DFT results

RhPt (I41/amd), (110) surface, 6.8 Å film; DFT-r2SCAN; density of states within about 0.2 eV of the Fermi level 1.565 states/eV per atom
Sc2N, (001) film, about 7 Å thick; DFT (LDA); density of states within about 0.2 eV of the Fermi level 1.120 states/eV per atom